Calculated properties

compound & space group & theory & remark & computed band gap [eV] \\
\hline
Pt3Mn2 & I4/mmm, No. 139 & BEEF-vdW & not the ground state & 0.00 \\